Computed values

AgCdGaTe3 (space group No. 8) by r2SCAN+rVV10 => vibrational Helmholtz free energy at 50 K 18 meV/atom, vibrational Helmholtz free energy at 100 K 10 meV/atom, vibrational Helmholtz free energy at 200 K -20 meV/atom, vibrational Helmholtz free energy at 298 K -62 meV/atom, vibrational Helmholtz free energy at 600 K -236 meV/atom, vibrational Helmholtz free energy at 1000 K -526 meV/atom
AgGaSeS (space group No. 9) by r2SCAN => vibrational Helmholtz free energy at 50 K 29 meV/atom, vibrational Helmholtz free energy at 100 K 24 meV/atom, vibrational Helmholtz free energy at 200 K 0.0 meV/atom, vibrational Helmholtz free energy at 298 K -34 meV/atom, vibrational Helmholtz free energy at 600 K -181 meV/atom, vibrational Helmholtz free energy at 1000 K -435 meV/atom
weberite-type La3NbO7 (space group No. 62) by r2SCAN => vibrational Helmholtz free energy at 50 K 55 meV/atom, vibrational Helmholtz free energy at 100 K 52 meV/atom, vibrational Helmholtz free energy at 200 K 40 meV/atom, vibrational Helmholtz free energy at 298 K 20 meV/atom, vibrational Helmholtz free energy at 600 K -82 meV/atom, vibrational Helmholtz free energy at 1000 K -273 meV/atom
Gd2ZnTiO6 (space group No. 14) by r2SCAN => vibrational Helmholtz free energy at 50 K 59 meV/atom, vibrational Helmholtz free energy at 100 K 57 meV/atom, vibrational Helmholtz free energy at 200 K 47 meV/atom, vibrational Helmholtz free energy at 298 K 28 meV/atom, vibrational Helmholtz free energy at 600 K -65 meV/atom, vibrational Helmholtz free energy at 1000 K -246 meV/atom
FeCrV4O12 (space group C2) by r2SCAN+U => vibrational Helmholtz free energy at 50 K 75 meV/atom, vibrational Helmholtz free energy at 100 K 74 meV/atom, vibrational Helmholtz free energy at 200 K 66 meV/atom, vibrational Helmholtz free energy at 298 K 51 meV/atom, vibrational Helmholtz free energy at 600 K -29 meV/atom, vibrational Helmholtz free energy at 1000 K -189 meV/atom
MnP2S6 (space group No. 5) by r2SCAN+rVV10 => vibrational Helmholtz free energy at 50 K 52 meV/atom, vibrational Helmholtz free energy at 100 K 49 meV/atom, vibrational Helmholtz free energy at 200 K 37 meV/atom, vibrational Helmholtz free energy at 298 K 16 meV/atom, vibrational Helmholtz free energy at 600 K -88 meV/atom, vibrational Helmholtz free energy at 1000 K -283 meV/atom
MgZn7O8 (space group Cm) by r2SCAN => vibrational Helmholtz free energy at 50 K 61 meV/atom, vibrational Helmholtz free energy at 100 K 59 meV/atom, vibrational Helmholtz free energy at 200 K 49 meV/atom, vibrational Helmholtz free energy at 298 K 31 meV/atom, vibrational Helmholtz free energy at 600 K -61 meV/atom, vibrational Helmholtz free energy at 1000 K -239 meV/atom
KAg2IrCl6 (space group No. 148) by r2SCAN+rVV10 => vibrational Helmholtz free energy at 50 K 27 meV/atom, vibrational Helmholtz free energy at 100 K 21 meV/atom, vibrational Helmholtz free energy at 200 K -4 meV/atom, vibrational Helmholtz free energy at 298 K -40 meV/atom, vibrational Helmholtz free energy at 600 K -192 meV/atom, vibrational Helmholtz free energy at 1000 K -453 meV/atom
Sn2SeS (space group Pmn21) by r2SCAN+rVV10 => vibrational Helmholtz free energy at 50 K 22 meV/atom, vibrational Helmholtz free energy at 100 K 16 meV/atom, vibrational Helmholtz free energy at 200 K -11 meV/atom, vibrational Helmholtz free energy at 298 K -49 meV/atom, vibrational Helmholtz free energy at 600 K -209 meV/atom, vibrational Helmholtz free energy at 1000 K -481 meV/atom
Cu2V2O7 (copper(II) pyrovanadate) (space group No. 43) by r2SCAN => vibrational Helmholtz free energy at 50 K 71 meV/atom, vibrational Helmholtz free energy at 100 K 69 meV/atom, vibrational Helmholtz free energy at 200 K 58 meV/atom, vibrational Helmholtz free energy at 298 K 39 meV/atom, vibrational Helmholtz free energy at 600 K -51 meV/atom, vibrational Helmholtz free energy at 1000 K -226 meV/atom
Mg3In (space group No. 194) by r2SCAN => vibrational Helmholtz free energy at 50 K 28 meV/atom, vibrational Helmholtz free energy at 100 K 24 meV/atom, vibrational Helmholtz free energy at 200 K 4 meV/atom, vibrational Helmholtz free energy at 298 K -27 meV/atom, vibrational Helmholtz free energy at 600 K -167 meV/atom, vibrational Helmholtz free energy at 1000 K -411 meV/atom
Rb3PO4 (space group Pnma) by r2SCAN => vibrational Helmholtz free energy at 50 K 61 meV/atom, vibrational Helmholtz free energy at 100 K 57 meV/atom, vibrational Helmholtz free energy at 200 K 38 meV/atom, vibrational Helmholtz free energy at 298 K 12 meV/atom, vibrational Helmholtz free energy at 600 K -107 meV/atom, vibrational Helmholtz free energy at 1000 K -318 meV/atom